DFT results

InSiTe3 in P-31m, interstitial O; r²SCAN+rVV10, against HSE06's band edges; EC − ED: 0.79 eV; acceptor energy level EA measured from the top of the valence band: 0.73 eV; depth ΔE of the deepest defect level from the closer of Ec and Ev: 0.23 eV